Calculated properties

Formula; System; Functional; Remark; ⁷⁵As isotropic hfcc [MHz]; ⁷⁵As anisotropic hyperfine constant b (A∥ = a + 2b) [MHz]
zinc-blende AsGa; carbon in an interstitial position, charge 0, spin 1, about Cs symmetry, nucleus: As with 1 C at 1.84 Å and 2 Ga at 2.41 Å, 1.84 Å from the atom with the most spin; DD-PBE0 on HSE06 geometries; the isotropic part lacks core polarization; -4.04; 99.4